DFT results

With PBEsol, we obtain for Fe₂NiPd₃Pt₂ (Amm2) a maximum first-shell bond length around iron of 2.827 Å. Calculations on Fe₃MnNi₃Pt (Imm2) (-0.5% isotropic strain within the (001) plane) with r²SCAN yield a maximum first-shell bond length around iron of 2.629 Å and a lattice strain perpendicular to the (001) planes of 0.570 %. Calculations on FePd8Cu2 (C2/m) (+1% biaxial strain in the (001) plane) with PBEsol yield a maximum first-shell bond length around iron of 2.738 Å and a lattice strain perpendicular to the (001) planes of -0.969 %. With PBEsol, we obtain for Co₂Fe₄Ti₇ (C2/m) (at 12 GPa) a maximum first-shell bond length around iron of 2.875 Å and a relative volume change of -6.184 %.